{"formula": "TaN", "sg": "P-62m", "case": "Rh_{N} center", "xc": "RPBE on r2SCAN geometries", "remark": "not checked against measurements; may not be converged with the cell's size", "solution energy (against bulk Rh and N2) [eV]": 6.59}
{"formula": "Ta5N6", "sg": "P6_3/mcm", "case": "Ag_{i} center", "xc": "PBEsol on r2SCAN geometries", "remark": "not checked against measurements", "solution energy (against bulk Ag) [eV]": 4.51}